According to HSE06 on r2SCAN+rVV10 geometries, polar orthorhombic (Pca21) ZrO2 with Ti on 6.25% of the cation sites (clamped to the polar phase's (111) plane at +1% biaxial strain, in its own lowest orientation, one quasi-random Zr30Ti2O64 cell) (remark: not checked against measurements) has a calculated E_gap (counting any defect levels) of 4.70 eV.